First-principles data

r2SCAN meta-GGA predicts that VIrCo (space group P63/mmc, hexagonal) (biaxially strained by +1.5% in the (0001) plane, cell otherwise fixed) has a density of states within about 0.2 eV of the Fermi energy of 0.673 states/eV per atom, an energy relative to the unstrained structure of 12.30 meV per atom and a mean biaxial stress (tension positive) of 10.27 GPa.

r2SCAN meta-GGA gives W2P3 (space group P-6m2, hexagonal) a density of states within about 0.2 eV of the Fermi energy of 0.228 states/eV per atom, an intraband plasma frequency ω_p (isotropic average) of 3.070 eV, an intraband plasma frequency ω_p (E ∥ ab) of 3.577 eV, an ω_p ∥ c of 1.638 eV, a ρ × λ (directional average) of 26.17 10⁻¹⁶ Ω m² and a ρλ figure of merit for basal-plane transport of 20.30 10⁻¹⁶ Ω m².

r2SCAN meta-GGA gives CaPdCuP2 (space group I-4m2) a density of states within about 0.2 eV of the Fermi energy of 0.206 states/eV per atom, an intraband plasma frequency ω_p (isotropic average) of 4.549 eV, an intraband plasma frequency ω_p (E ∥ ab) of 4.470 eV, an ω_p ∥ c of 4.702 eV, a ρ × λ (directional average) of 18.72 10⁻¹⁶ Ω m² and a ρλ figure of merit for basal-plane transport of 19.29 10⁻¹⁶ Ω m².

r2SCAN+SOC predicts that ZnIr2Sn2 (space group P-3m1, trigonal) has a density of states within about 0.2 eV of the Fermi energy of 0.381 states/eV per atom.

DFT (PBEsol) gives Hf2Nb2CN2 (space group Imm2, orthorhombic) a density of states within about 0.2 eV of the Fermi energy of 0.391 states/eV per atom, a G_Hill of 143.9 GPa, an E_VRH of 362.9 GPa, an isotropic Poisson ratio (VRH) of 0.261, a v_L (polycrystal) of 6.371 km s⁻¹ and a polycrystalline transverse sound velocity of 3.623 km s⁻¹.

OFR2 gives NiSn (space group P63/mmc, hexagonal) (-1.5% uniaxial strain parallel to [0001]) a density of states within about 0.2 eV of the Fermi energy of 0.498 states/eV per atom, a mean Fermi velocity ⟨v_F⟩ of 7.327 10⁵ m/s, an energy relative to the unstrained structure of 1.795 meV per atom and an axial stress under uniaxial loading (tensile positive) of -2.377 GPa.

DFT (PBEsol) gives MgHfPtZn (space group F-43m, cubic) (P = 10 GPa) a density of states within about 0.2 eV of the Fermi energy of 0.413 states/eV per atom and a mean Fermi velocity ⟨v_F⟩ of 4.153 10⁵ m/s.

r2SCAN+SOC gives Ba2TaSnO6 (space group P4/mmm, tetragonal) (+0.75% uniaxial strain parallel to [110]) a density of states within about 0.2 eV of the Fermi energy of 0.102 states/eV per atom, an energy relative to the unstrained structure of 0.560 meV per atom and an axial stress under uniaxial loading (tensile positive) of 1.646 GPa.

rev-vdW-DF2 predicts that SrPt2Zn3 (space group P6/mmm, hexagonal) (applied [11-20]–[1-100] shear of +3.38%) has a density of states within about 0.2 eV of the Fermi energy of 0.354 states/eV per atom.

DFT (PBEsol) gives ZnInF6 (space group R-3, rhombohedral) (applied [0001]–[1-100] shear of +1.8%) a density of states within about 0.2 eV of the Fermi energy of 0.954 states/eV per atom, an energy relative to the unstrained structure of 0.470 meV per atom and a shear component of the stress tensor of 0.601 GPa.

vdW-DF-cx gives CaAu2In (space group P4/mmm, tetragonal) a density of states within about 0.2 eV of the Fermi energy of 0.352 states/eV per atom, a mean Fermi velocity ⟨v_F⟩ of 9.049 10⁵ m/s, a G_Hill of 28.94 GPa, an E_VRH of 77.08 GPa, an elastic stiffness c11 of 117.4 GPa and an elastic stiffness c12 of 44.93 GPa.

HSE06 hybrid DFT gives MgCo2P2 (space group I4/mmm, tetragonal) a density of states within about 0.2 eV of the Fermi energy of 0.318 states/eV per atom, a G_Hill of 90.22 GPa, an E_VRH of 232.1 GPa, an elastic stiffness c11 of 302.6 GPa, an elastic stiffness c12 of 113.0 GPa and an elastic stiffness c13 of 112.2 GPa.

r2SCAN meta-GGA predicts that CuTiP2 (space group P4/nmm, tetragonal) (remark: doubtful: the average over energy may be far from the value at the Fermi level itself, and can even change the other way) has a density of states within about 0.2 eV of the Fermi energy of 0.336 states/eV per atom.

HSE06 hybrid DFT gives HfNb2RuN4 (space group P3m1) a density of states within about 0.2 eV of the Fermi energy of 0.130 states/eV per atom.

DFT (PBEsol) predicts that ScZrGa (space group I4mm) (on the lattice of ScZrAl) has a density of states within about 0.2 eV of the Fermi energy of 0.856 states/eV per atom and a mean Fermi velocity ⟨v_F⟩ of 2.926 10⁵ m/s.

HISS predicts that HfGeS2 (space group R-3m, rhombohedral) has a density of states within about 0.2 eV of the Fermi energy of 0.369 states/eV per atom and a mean Fermi velocity ⟨v_F⟩ of 7.598 10⁵ m/s.

optB86b-vdW gives CoZn3 (space group I4/mmm, tetragonal) a density of states within about 0.2 eV of the Fermi energy of 0.570 states/eV per atom and a mean Fermi velocity ⟨v_F⟩ of 3.702 10⁵ m/s.

DFT (PBEsol) gives CoNiZnSn (space group F-43m, cubic) a density of states within about 0.2 eV of the Fermi energy of 0.729 states/eV per atom, a mean Fermi velocity ⟨v_F⟩ of 3.911 10⁵ m/s, a spin polarization near E_F of -26.30 %, a G_Hill of 28.79 GPa, an E_VRH of 81.53 GPa and a maximum local spin moment of 0.484 μ_B.

DFT-LDA predicts that MoAs (space group P-6m2) has a density of states within about 0.2 eV of the Fermi energy of 0.445 states/eV per atom and a mean Fermi velocity ⟨v_F⟩ of 5.595 10⁵ m/s.

DFT (PBEsol) predicts that SrPt2Ga3 (space group P6/mmm, hexagonal) has a density of states within about 0.2 eV of the Fermi energy of 0.591 states/eV per atom, a G_Hill of 38.45 GPa, an E_VRH of 103.1 GPa, an elastic stiffness c11 of 137.4 GPa, an elastic stiffness c12 of 66.06 GPa and an elastic stiffness c13 of 97.83 GPa.

TM predicts that Ba3InO (space group Pm-3m, cubic) has a density of states within about 0.2 eV of the Fermi energy of 0.994 states/eV per atom.

optB88-vdW gives In2Te (space group Cmcm, orthorhombic) ((100)-plane biaxial strain: +1%) a density of states within about 0.2 eV of the Fermi energy of 0.410 states/eV per atom.

r2SCAN meta-GGA predicts that Heusler CrFe2Ga (remark: doubtful) has a density of states within about 0.2 eV of the Fermi energy of 1.267 states/eV per atom, a mean Fermi velocity ⟨v_F⟩ of 2.091 10⁵ m/s and a spin polarization near E_F of -20.00 %.

MS-B86bl predicts that B2 cobalt aluminide (applied [001]–[110] shear of +1.5%) has a density of states within about 0.2 eV of the Fermi energy of 0.415 states/eV per atom, a mean Fermi velocity ⟨v_F⟩ of 2.899 10⁵ m/s, an energy relative to the unstrained structure of 1.288 meV per atom and a shear component of the stress tensor of 2.383 GPa.

r2SCAN+rVV10 predicts that ScCoFeGe2 (space group I-4m2, tetragonal) ((001)-plane biaxial strain: -2.25%) has a density of states within about 0.2 eV of the Fermi energy of 0.627 states/eV per atom, an energy relative to the unstrained structure of 12.54 meV per atom and a mean biaxial stress (tension positive) of -5.901 GPa.

r2SCAN+SOC predicts that Tl3H2F (space group Immm, orthorhombic) (P = 1.5 GPa) has a density of states within about 0.2 eV of the Fermi energy of 0.101 states/eV per atom.

MS-B86bl gives ordered Ba0.5Sr0.5Au (space group P4/mmm, tetragonal) a density of states within about 0.2 eV of the Fermi energy of 0.772 states/eV per atom.

MS0 gives Co4Ni (space group Immm, orthorhombic) a density of states within about 0.2 eV of the Fermi energy of 0.642 states/eV per atom, a spin polarization near E_F of -52.18 % and a maximum local spin moment of 1.766 μ_B.

BEEF-vdW predicts that AgCuGa2 (space group Pmm2, orthorhombic) has a density of states within about 0.2 eV of the Fermi energy of 0.289 states/eV per atom and a mean Fermi velocity ⟨v_F⟩ of 8.693 10⁵ m/s.

r2SCAN meta-GGA gives Cu2HfP2 (space group P-3m1, trigonal) a density of states within about 0.2 eV of the Fermi energy of 0.106 states/eV per atom.

LDA+SOC predicts that TiMoSi3C5 (space group P3m1, trigonal) ((0001)-plane biaxial strain: +2%) has a density of states within about 0.2 eV of the Fermi energy of 0.337 states/eV per atom.

MS-B86bl predicts that MgIr3 (space group Imm2, orthorhombic) ((001)-plane biaxial strain: -0.75%) has a density of states within about 0.2 eV of the Fermi energy of 0.451 states/eV per atom, a mean Fermi velocity ⟨v_F⟩ of 5.606 10⁵ m/s, an energy relative to the unstrained structure of 2.741 meV per atom and a mean biaxial stress (tension positive) of -4.161 GPa.